the elementary step CH3CHCHC* + * → CH3CCHC* + H* on Ni(111) was studied in RPBE//rev-vdW-DF2 (remark: not checked against measurements), where its reaction energy with each species adsorbed separately equals 0.20 eV.
The band of the bend of CH bonded to three C (the lower in wavenumber of 2 such; 8 modes per cell) on diamond(100)-(2×1), with one H on each dimer atom (1.0 nm² cell) was studied in rev-vdW-DF2 (remark: less sure, as it couples to atoms that were held), where its intensity-weighted band center in the harmonic approximation equals 1118 cm^-1.
Within r2SCAN+rVV10, polar orthorhombic (Pca21) HfO2 with Mg on 3.12% of the cation sites and compensating vacancies on 1.56% of the O sites ((001) film at +1% biaxial strain, one quasi-random Hf31MgO63 cell, uniform polarization reversal through the tetragonal structure) (remark: the tetragonal structure is distorted) is found to have a mean anion–cation relative displacement of 0.524 Å and an average dynamical charge per anion along the switching path of -1.91 e.
One HF molecule in a-SiBCN containing 8 at.% H (Si28B24N54C8H10 cell) (at one cell's bottleneck, centred 2.46 Å from the nearest atom of the undisturbed glass, closest contact H to C 1.97 Å) was studied in PBE0-D3(BJ) on r2SCAN+rVV10 geometries (remark: not checked against measurements; the glass is a bond-switching model; for the intact gas, which may also react with the glass; the gas reacts beyond the saddle), where its E_TS − E_gas for permeation (TS: highest point of the easiest path through the glass, gas: free-gas reference state) equals -0.14 eV and its energy barrier for diffusion along the easiest path through the glass (highest point minus lowest-energy site) equals 0.62 eV.
Within PBE0-D3(BJ), gaseous PH2(SMe) is found to have a molecular dipole moment of 2.06 D, an E_HOMO of -6.97 eV, a computed energy difference between the LUMO and the HOMO of 6.59 eV, a zero-point correction of 148.9 kJ mol⁻¹, a standard molar entropy at 298 K of 300 J/(mol K) and an ω of the strongest IR band (harmonic) of 2370 cm^-1.
Within rev-vdW-DF2, Ni(CO)4 adsorbed on Al/Ni-terminated NiAl(110) precovered with 4.3 CO per nm² (0.94 nm² cell) (remark: an adsorbed state may be short-lived; it may split as it lands) is found to have a shortest Ni(adsorbate)–Ni(surface) bond length of 2.72 Å, a d_min(C–Ni), adsorbate C to surface Ni of 1.81 Å, a d_min(C–Al), adsorbate C to surface Al of 2.31 Å, a d_min(O–Al), adsorbate O to surface Al of 2.02 Å, a max. Ni-C bond length (adsorbate) of 1.95 Å and a max. C-O bond length (adsorbate) of 1.24 Å.
substitutional N at the O site in a-InGaZnO with In:Ga:Zn = 10:1:1 (at an O site originally bonded to In at 2.08 Å, Zn at 2.09 Å, In at 2.11 Å, In at 2.52 Å) was studied in HSE06 (relaxed in HSE06) (remark: a learned potential made the glass; not checked against measurements, and a related check on crystals missed; the RPA puts such levels lower in energy; one site in one model; may include the glass's own relaxation), where its E_c − ε(1+/1−) equals 0.44 eV.
HfCl4 adsorbed on a bare anatase TiO2(101) slab (coverage 0.86 per nm², intact) was studied in RPBE-D3//r2SCAN+rVV10 (remark: not checked against measurements), where its binding energy to the surface (negative if bound) equals -1.55 eV.
a free-standing (011) film of 8 cation layers cut from polar orthorhombic (Pca21) ZrO2 (polar axis c, with 3 HCl taken up on each face per 38 Å² cell) was studied in r2SCAN+rVV10 (remark: not checked against measurements; it may have no barrier to the lower form; only metastable), where its relative polar displacement (film center/bulk, along P_bulk) equals 36 %, its magnitude of the in-plane cation off-centering relative to the anions at the slab center equals 0.100 Å and its polar cation shift u_⊥ w.r.t. anions (film center, toward the + face) equals 0.048 Å.
Within r2SCAN, N on O's site in amorphous InGaZnO4 of low density (5.53 g/cm³) (at an O site originally bonded to Zn at 1.84 Å, Zn at 1.87 Å, In at 2.11 Å, Fermi level at the conduction band minimum, against ½N2 and ½O2) (remark: a learned potential made the glass; not checked against measurements, and a related check on crystals missed; a single hole may be bound too weakly; one site in one model; may include the glass's own relaxation) is found to have a formation energy at charge 0 of 4.33 eV.
Within r2SCAN+rVV10//rev-vdW-DF2, the reaction Ta((CH3)3CN)(N(CH3)2)* → Ta(N(CH3)2)* + (CH3)3CN* on Al-terminated Al3Ta(110) (remark: the same calculation in rev-vdW-DF2 missed its lab check) is found to have an activation barrier relative to the adsorbed reactant of 1.89 eV.
An O atom (bonded to 4 Hf at 2.10 to 2.22 Å; 3.2 Å from the defect's centre; 4.3 Å into the monoclinic HfO2(010) from the electrode's outer plane) at interstitial O (1.5 Å into the monoclinic HfO2(010) from the electrode's outer plane) in a stack of W(110)/monoclinic HfO2(010)/W(110) with an excess of 5.6 O atoms nm⁻² was studied in PBEsol ΔSCF on r2SCAN geometries (remark: atoms' shifts narrowly missed their lab check; one small model of the interface; the shift's zero is unsure by a few tenths of an eV), where its O 1s CLS vs. the average BE 3–5.5 Å from the metal in defect-free m-HfO2(010) equals 0.41 eV, its initial-state part of the O 1s XPS chemical shift, measured from the mean line position 3–5.5 Å away from the metal in (010)-oriented monoclinic HfO2 with the defect absent equals 0.37 eV and its screening part of the O 1s XPS chemical shift, measured from the mean line position 3–5.5 Å away from the metal in (010)-oriented monoclinic HfO2 with the defect absent equals 0.04 eV.
F-covered Cu(110) at a coverage of 5.6 F atoms/nm², starting from the clean surface (0.72 nm² cell) was studied in r2SCAN+rVV10, where its number of broken back bonds per cell equals 0.0.
Within r2SCAN+rVV10, a free-standing (-111) film of 5 cation layers cut from monoclinic (P21/c) Hf0.5Zr0.5O2 (Hf and Zr in alternate planes, with 2 H2O taken up on each face per 44 Å² cell) (remark: not checked against measurements; sensitive to the arrangement of H) is found to have an interlayer relaxation between cation layers 1 and 2 relative to the bulk (numbered from the surface with the higher vacuum level) of 0.2 %, an interlayer relaxation between cation layers 2 and 3 relative to the bulk (numbered from the surface with the higher vacuum level) of 0.4 %, an interlayer relaxation between cation layers 3 and 4 relative to the bulk (numbered from the surface with the higher vacuum level) of 0.4 % and an interlayer relaxation between cation layers 4 and 5 relative to the bulk (numbered from the surface with the higher vacuum level) of 0.1 %.
the gas-phase reaction W(CO)5(CNMe) → W(CO)4(CNMe) + CO (CNMe: methyl isocyanide) was studied in a collision-limit estimate on CCSD(T)//PBE0-D3(BJ) (remark: not checked against measurements), where its log₁₀ of the upper-bound high-pressure-limit rate coefficient in s⁻¹ at 200 °C equals -0.5, its log₁₀ of the upper-bound high-pressure-limit rate coefficient in s⁻¹ at 300 °C equals 3.0 and its log₁₀ of the upper-bound high-pressure-limit rate coefficient in s⁻¹ at 400 °C equals 5.4.
the polar dissociation of an isolated ScOBr molecule to ScBr⁺ and O⁻ by electron impact was studied in r2SCAN-D4//ωB97X-D3(BJ) (remark: not checked against measurements), where its minimum energy thermochemically required for the reaction at 0 K equals 12.29 eV.
Within ωB97M-V//ωB97X-D3(BJ), the gas-phase dissociative ionization e⁻ + AlCl2(OtBu) → AlCl(OtBu)⁺ (rearranged) + Cl + 2 e⁻ (remark: not checked against measurements) is found to have a minimum energy thermochemically required for the reaction at 0 K of 11.96 eV.
An interstitial hydrogen atom in hexagonal tungsten carbide (WC) [P-6m2, no. 187] (most stable site, H next to 3 W and 6 C) was studied in r2SCAN (remark: rough, from a coarse k-mesh), where its defect relaxation volume equals 2.2 Å3.
Within r2SCAN+rVV10 on rescaled r2SCAN geometries, an interstitial oxygen atom in orthorhombic titanium disilicide (TiSi2) [Cmcm, no. 63] (under 1 bar of O2, if no compound forms) (remark: not checked against measurements; beyond the dilute limit, so only a formal value) is found to have a log10 of the oxygen solubility (atoms per host atom) at 100 °C of 4.9, a log10 of the oxygen solubility (atoms per host atom) at 400 °C of 0.5 and a log10 of the oxygen solubility (atoms per host atom) at 800 °C of -1.5.
Within r2SCAN+rVV10//rev-vdW-DF2, CH2CHCH2* dissociation to CH2CHCH* + H* on the CoSi(100) surface exposing both Co and Si (remark: not checked against measurements; the slab's lower magnetic state isn't used) is found to have a reaction energy with each species adsorbed separately of 0.47 eV.
Within LDA, wurtzite Al0.67Sc0.33N with Ga on 16.7% of the cation sites ((0001) film at +1% biaxial strain, one quasi-random Al24Sc16Ga8N48 cell) (remark: the same calculation in r2SCAN+rVV10 missed its lab check) is found to have a kt² of 28.4 %.
the gas-phase dissociative electron attachment e⁻ + Mo(iPrCp)H → Mo(iPrCp) + H⁻ was studied in r2SCAN-D4//ωB97X-D3(BJ) (remark: not checked against measurements; a ground state's spin is unsure), where its minimum energy thermochemically required for the reaction at 0 K equals 2.36 eV.
Within HISS, F_O in amorphous Ga-Zn oxide (Ga:Zn = 2:1) (at an O site originally bonded to Ga at 1.82 Å, Ga at 1.84 Å, Zn at 1.95 Å, Fermi level at the conduction band minimum, against ½F2 and ½O2) (remark: a learned potential made the glass; not checked against measurements; one site in one model; includes a lasting rearrangement of the glass) is found to have a formation energy at charge +1 of 0.06 eV and a formation energy at charge -1 of 0.39 eV.
gaseous MoCp2H2 (name: bis(cyclopentadienyl)dihydridomolybdenum) was studied in ωB97M-V//ωB97X-D3(BJ) (remark: the ion is at best metastable), where its Mo 4d character of the excess-electron orbital in the relaxed anion equals 61 %, its C 2p character of the excess-electron orbital in the relaxed anion equals 32 % and its root-mean-square (RMS) radius of the orbital occupied by the extra electron in the geometry-optimized anion equals 1.9 Å.